1. surface reaction Ru(cyclo[C(CHCH$_{3}$)CHCHCHCHCH])(chd)(ads) → Ru(chd)(ads) + cyclo[C(CHCH$_{3}$)CHCHCHCHCH](ads) on Ru(0001), chd: 1,3-cyclohexadiene: optB88-vdW//rev-vdW-DF2 (remark: this method puts whole depositions too far uphill) Δ$_{r}$E for separately adsorbed species -0.49 eV